With HSE, we obtain for N_{O}-Lu_{Hf} in monoclinic hafnium dioxide (remark: the host may rearrange around Lu_Hf–N_O(+3)) a net spin moment (charge +3) of 1 μB.